| crystal | space group | functional | L* | CIELAB a* (+ red, − green) | CIELAB yellow-blue coordinate b* | chroma in the CIE L*a*b* colour space |
|---|---|---|---|---|---|---|
| Ba-Ca-Pd-Bi compound Ba2CaPd3Bi4 | P-4m2 | r2SCAN+rVV10 | 65 | 4 | -5 | 7 |
| Mg-Zn-Ga compound Mg9ZnGa2 | P4/mmm | r²SCAN | 93 | 2 | 1 | 2 |
| lanthanum platinum germanide La2Pt3Ge | Pmm2 | r²SCAN | 75 | 1 | 5 | 6 |
| La-Ag-Al compound La2AgAl | P4/mmm | r²SCAN | 83 | 0.00 | 8 | 8 |
| Sr-Mg-Al compound SrMg11Al | C2/m | r²SCAN | 93 | 0.00 | 0.00 | 0.00 |
| Zr-Ni-Ga compound Zr3Ni6Ga2 | Im-3m | r²SCAN | 83 | 2 | 6 | 6 |
| Ta-Mn-Ru compound TaMn4Ru | F-43m | r²SCAN | 82 | 0.00 | 1 | 1 |
| TiCoRhGa | F-43m | r²SCAN | 76 | -2 | -3 | 4 |
| Pd-Cu-Al compound Pd3CuAl2 | P4/mmm | r²SCAN | 82 | 1 | 15 | 15 |
| V-Ru-Rh compound VRu2Rh8 | C2/m | r²SCAN | 91 | 0.00 | 1 | 1 |
| strontium nickel copper antimonide Sr2Ni3CuSb4 | P-4m2 | r²SCAN | 63 | 7 | -5 | 9 |
| BiPd2O4 | I41/a | r²SCAN | 57 | 7 | -6 | 9 |